## wurtzite GaN doped with 50% Sc on the cation sites, stress-free, one quasi-random Ga24Sc24N48 cell
DFT-HSE06 results
remark: not checked against measurements
longitudinal sound speed along c at open circuit: 6.69 km/s